α-cristobalite SiO2(101) with 4.9 single silanols per nm², band of the Hf-O stretch of OH bonded to Hf and Ti (mixed with the Hf-O stretch of O bonded to Hf and Ti; skeletal bend at Ti bonded to three Cl and two O; one mode per cell) at the reacting site after the step Hf-O-H* + TiCl4 → Hf-O-TiCl3* + HCl (earlier: HfCl4 binds at O-H and loses Cl as HCl, then H2O replaces the grafted group's Cl with OH, releasing HCl (three times)), 1.6 nm² cell / rev-vdW-DF2 (remark: such values missed their lab check in r2SCAN+rVV10; the product may have lower forms) / harmonic frequency ω: 537 1/cm
Si(100)-(2×1):H with one H bonded to each Si of every dimer, band of the C-O stretch of O bonded to C and Ir (mixed with the antisymmetric deformation of CH3 bonded to C; C-C stretch of CH bonded to two C; the lower in wavenumber of 2 such; one mode per cell) at the reacting site after the step Si-H* + Ir(acac)3 → Si-Ir(acac)2* + Hacac, cell covering 1.2 square nanometres / rev-vdW-DF2 (remark: the product may have lower forms) / harmonic frequency ω: 1374 1/cm
β-Si3N4(0001) surface terminated with 6.0 NH2 and 6.0 NH per nm², band of the symmetric N-H stretch of weakly hydrogen-bonded NH2 bonded to Si (one mode per cell) at the reacting site before the step N-HfCl(NH2)2* + NH3 → N-Hf(NH2)3* + HCl (earlier: HfCl4 binds at N-H and loses Cl as HCl, then NH3 replaces the grafted group's Cl with NH2, releasing HCl (twice)), cell covering 1.5 square nanometres / r²SCAN+rVV10 (remark: such values missed their lab check in r2SCAN+rVV10) / harmonic frequency ω: 3495 1/cm / harmonic vibrational frequency upon H-to-D isotopic substitution: 2527 1/cm